DFT results

r2SCAN meta-GGA run on O diffusion along the Σ11 (113)[11̄0] symmetric tilt grain boundary in fcc Ir (remark: this method missed its lab check) finished: segregation energy from its most stable site in bulk Ir (negative if bound) = -0.61 eV
r2SCAN meta-GGA run on H diffusion along the coincidence interface of Ir(111) with Ta-terminated WC-type TaN(0001), matched at 16:13 surface cells, rotated by 13.9°, TaN strained by 2.7% and 2.7% (remark: this method missed its lab check; an idealized interface) finished: segregation energy from its most stable site in bulk Ir (negative if bound) = -1.33 eV
RPBE run on Ge diffusing along the Ir(111)/TiN(111) CSL interface (Ti termination), matched at 16:13 surface cells, rotated by 13.9°, TiN strained by 0.8% and 0.8% (remark: the same calculation in r2SCAN missed its lab check; an idealized interface; metastable, as the host can rebuild around the defect) finished: segregation energy from its most stable site in bulk Ir (negative if bound) = -0.24 eV
DFT (PBEsol) run on Mo diffusion along the coincidence interface of Ir(111) with Si-terminated 3C-SiC(111), matched at 4:3 surface cells, rotated by 30°, SiC strained by 1.9% and 1.9% (remark: the same calculation in r2SCAN missed its lab check; an idealized interface) finished: segregation energy from its most stable site in bulk Ir (negative if bound) = -0.06 eV